Computed values

formula	space group	system	method	remark	result
WSi2 (tungsten silicide)	I4/mmm	interstitial Ge (Ge_i) diffusion	optB86b-vdW on r²SCAN geometries	not checked against measurements	migration barrier (within the (001) plane) 2.10 eV; migration barrier (in all three dimensions) 2.76 eV
bond-breaking step that turns adsorbed SiFN(CH3)2 into adsorbed SiN(CH3)2 plus fluorine adatom on Co/Si-terminated CoSi2(110)	-	-	harmonic transition-state theory on rev-vdW-DF2	this method missed its lab check on barriers; the surface itself rearranges	log10 of the forward rate constant in s⁻¹ (200 °C) 7.0; log10 of the forward rate constant in s⁻¹ (300 °C) 8.4; log10 of the forward rate constant in s⁻¹ (400 °C) 9.4
rhombohedral YOF	R-3m	Ag on Y's site	HSE06	-	distance from the Ag atom to its nearest neighbour, O (charge +2) 1.94 Å; displacement of the Ag atom from the lattice site (charge +2) 0.91 Å; distance from the Ag atom to its nearest neighbour, O (charge 0) 1.94 Å; displacement of the Ag atom from the lattice site (charge 0) 0.87 Å; distance from the Ag atom to its nearest neighbour, O (charge -1) 2.10 Å; displacement of the Ag atom from the lattice site (charge -1) 0.22 Å
amorphous In-Ga-O with In:Ga = 3:1	-	O atom (bonded to 3 In at 2.04 to 2.09 Å), pristine, quenched model 8	r²SCAN with semicore states	such values missed their lab check; a learned potential made the glass	quadrupole coupling C_Q of ¹⁷O 5.18 MHz
alpha-aluminum(III) oxide	R-3c	F_O–C_Al center, charge +3, C1 symmetry, local vibrational mode: the highest of 3	r2SCAN	its lab check passed, but had no case like this	isotope shift of the harmonic wavenumber (¹³C in place of ¹²C at the defect's C) -41.0 cm-1
α-quartz SiO2	P3221	C on Si's site next to interstitial Li, charge 0, spin 1/2, about C1 symmetry, nucleus: Si with 4 O at 1.61 to 1.62 Å, 2.92 Å from the atom with the most spin	r²SCAN on HSE06 geometries	-	net spin on the atom (in its Voronoi cell) 0.014 electrons
rutile TiO2	P42/mnm	Tc on Ti's site, charge -1, spin 1, about D2h symmetry, nucleus: Ti with 6 O at 1.86 to 2.05 Å, 2.84 Å from the atom with the most spin, mean of 2 alike	PBEsol on HSE06 geometries	hardly checked against measurements for such a metal; the orbital term is left out, and may be large	axial ⁴⁷Ti hyperfine coupling b (A∥ = a + 2b) 0.28 MHz
bilayer of BiTeCl (Cl-Bi-Te from the bottom) on BiTeCl (Te-Bi-Cl from the bottom) in AbC BcA stacking	-	stacking sequence read from the bottom up, capital letters denote anions	optB86b-vdW	not checked against measurements	valence band maximum relative to the vacuum above -5.945 eV; conduction band minimum relative to the vacuum above -4.176 eV
clean (001)-oriented monoclinic HfO2 surface	-	surface Hf atom (bonded to 5 O, and to F of the adsorbate; 0.9 Å below the adsorbate-free surface's top heavy atom; one of 2 alike) beside reacted F2 (split into 2 × F (on Hf)), 0.95 nm⁻² coverage	HSE06 ΔSCF on r²SCAN+rVV10 geometries	its lab check passed, but had no case like this; the surface is metastable, as it has a lower form; its calibration, in a metal, may not carry over; other products may be lower; less sure for a transition metal in a compound	core-level Hf 4f7/2 binding energy (from the vacuum level of the adsorbate-free surface, calibrated to one measured line) 22.50 eV
RuSi	Pm-3m	Al migration by the vacancy mechanism, on Si's site, paired with a vacancy of Si	PBEsol on r²SCAN geometries	not checked against measurements	solute-vacancy binding energy (positive if they attract) -0.10 eV
intermediate of the gas-phase ligand exchange AlH(CH3)2 + Al(N(CH3)2)3 → Al(N(CH3)2)(CH3)2 + AlH(N(CH3)2)2	-	total spin 0, having both the existing and the new bonds	ωB97X-D3(BJ)	-	Al-H distance (bond that the reaction forms) 1.73 Å; Al-H Mayer bond order (bond that the reaction forms) 0.51
ZB GaN containing 8.33% iron (cation basis)	-	fully relaxed, single Ga44Fe4N48 SQS	LDA	not checked against measurements; an electronic state is unsure	energy relative to the wurtzite phase 8.5 meV per formula unit
amorphous Ga-Zn oxide (Ga:Zn = 1:1)	-	Zn atom (bonded to 3 O and 1 H; to 4 O without the defect; 1.78 Å from the defect) at an O vacancy holding one H (charge +1; as H on metal; the missing O was bonded to 2 Ga and 1 Zn; nearest metals Zn at 1.9 Å, Ga at 2.0 Å, Ga at 3.1 Å, Zn at 3.3 Å and Zn at 3.5 Å)	r2SCAN	such values missed their lab check; a learned potential made the glass	quadrupole coupling C_Q of ⁶⁷Zn 16.9 MHz; field-gradient asymmetry η 0.87
clean NiSi(010) (Pnma setting, b the shortest axis)	-	surface Si atom (bonded to 4 Ni and Si, and to N of the adsorbate; 0.2 Å above the adsorbate-free surface's top heavy atom) beside intact adsorbed HfCp(NMe2)3, 0.44 nm⁻² coverage	PBEsol ΔSCF on r²SCAN+rVV10 geometries	its lab check passed, but had no case like this; the thin slab distorts; the surface is metastable, as it has a lower form	core-level Si 2p3/2 binding energy (from the Fermi level, calibrated to one measured line) 100.17 eV; core-level Si 2p3/2 binding-energy shift (relative to the substrate's own line) 0.41 eV
baddeleyite (zirconium(IV) oxide)	-	N_O–La_Zr center, O site (4 × Zr, 2.15–2.27 Å), q = 0	r2SCAN	-	Bader charge of O (mean over 2 atoms 2.4 Å from the defect's centre) -1.35 e; Bader charge of Zr (one atom 2.6 Å from the defect's centre) 2.59 e; Bader charge of Zr (one atom 2.7 Å from the defect's centre) 2.60 e; Bader charge of O (one atom 2.7 Å from the defect's centre) -0.92 e; Bader charge of O (one atom 2.9 Å from the defect's centre) -1.29 e; Bader charge of Zr (one atom 3.0 Å from the defect's centre) 2.63 e
a 6-layer stack of MoS2 in AbA BcB CaC AbA BcB AbA stacking	-	sites lettered from the bottom, anions in capitals	LDA	not checked against measurements	valence band maximum relative to the vacuum above -5.391 eV; conduction band minimum relative to the vacuum above -4.720 eV
A-lanthanum sesquioxide	-	C_O, net spin moment: 0 μB for charge +4, 1 μB for charge +3, metastable defect configuration for charge +3	r2SCAN	it has rearranged away from the named sites; one charge is never the lowest (negative U); such values missed their lab check	relaxation energy (charge +4, from the geometry of charge +3) 1.41 eV; Huang Rhys factor (charge +4, from the geometry of charge +3) 43; effective phonon energy (charge +4, along the +4/+3 configuration coordinate) 28 meV; relaxation energy (charge +3, from the geometry of charge +4) 1.11 eV; Huang Rhys factor (charge +3, from the geometry of charge +4) 34; effective phonon energy (charge +3, along the +4/+3 configuration coordinate) 28 meV
AlN (aluminium nitride)	-	V_Al–Si_Al center, charge +1, spin 3/2, about C1 symmetry, nucleus: Al with 4 N at 1.87 to 1.89 Å, 4.64 Å from the atom with the most spin	HSE06	the ground state is unsure	quadrupole coupling eQVzz/h of ²⁷Al 3.63 MHz; field-gradient asymmetry η 0.28; net spin on the atom (in its Voronoi cell) 0.000 electrons; net s spin on the atom (in its PAW sphere) -0.003 electrons; net p spin on the atom (in its PAW sphere) -0.005 electrons; net d spin on the atom (in its PAW sphere) 0.004 electrons
aqueous conversion of [La(C2H4NO2)2(H2O)5]⁺ (capped square antiprismatic, singlet, ligand bound by 2 amine N and 2 carboxyl O) to [La(C2H4NO2)2(H2O)4]⁺ (dodecahedral, singlet, ligand bound by 2 amine N and 2 carboxyl O)	-	balanced by liquid water; ligand, in any protonation state: glycinate	PBE0-D3(BJ)/SMD//B3LYP-D4 with no outer waters	not checked against measurements	standard Gibbs energy change at 25 °C -4.4 kJ/mol
otherwise H-passivated Si(001)-(2 × 1) surface	-	reaction GeH3SiH3(g) → GeH3* + SiH3* (dissociative adsorption) at the two atoms of one dimer (bare Si and bare Si), calculated in a cell of 2.36 square nanometers	transition-state theory on r²SCAN+rVV10	this method missed its lab check on barriers; a lower path may exist	log10 of the rate constant of crossing the barrier in s⁻¹ (from the adsorbed state, 800 °C) 8.7; log10 of the rate constant of crossing the barrier in s⁻¹ (from the adsorbed state, 1000 °C) 9.3
β-Ga2O3	C2/m	Ca on Ga's site next to a vacancy of O, on the O site with 3 Ga neighbours at a mean 1.91 Å and the Ga site with 6 O neighbours at a mean 2.00 Å, net spin 0 μB at charge +1 and 1 μB at charge 0	DD-r²SCAN	one charge is never the lowest (negative U); such values missed their lab check	vertical photoionization energy (electron release from charge 0) 3.53 eV
Pd2Si (dipalladium silicide)	P-62m	Au diffusion via vacancies, Pd sublattice, paired with V_Pd, rich limits at the elemental references or the onset of spontaneous vacancy formation, other compounds not considered	optB86b-vdW on r²SCAN geometries	the same calculation in r2SCAN missed its lab check; diffusion in real samples may be far faster	activation energy of diffusion with equilibrium vacancies (Pd-rich) 2.61 eV; activation energy of diffusion with equilibrium vacancies (Si-rich) 1.60 eV
In-Ga-Zn oxide (amorphous, 4:2:3 metal atomic ratio)	-	O atom (bonded to 3 In; 2.53 Å from the defect) at an O vacancy holding two H (charge 0; as two H on metals; the missing O was bonded to 1 In, 1 Ga and 2 Zn; nearest metals Ga at 1.6 Å, Zn at 1.9 Å, In at 2.5 Å, Zn at 2.7 Å and Zn at 3.4 Å)	r2SCAN	such values missed their lab check; a learned potential made the glass; the sign means little, as η is near 1	quadrupole coupling C_Q of ¹⁷O -4.14 MHz; field-gradient asymmetry η 0.98
alpha-quartz GeO2	P3121	V migration by the interstitial mechanism, path: the lowest for long-range travel along one line, charge +2	r2SCAN	a rival form or path lies close; the supercell may bias an open shell's anisotropy; not checked against measurements	slope of the migration barrier with tensile biaxial strain in the (001) plane 8 meV/%; slope of the migration barrier with tensile strain under uniaxial stress along [100] (minimum over orientations) -29 meV/%; slope of the migration barrier with tensile strain under uniaxial stress along [100] (maximum over orientations) 37 meV/%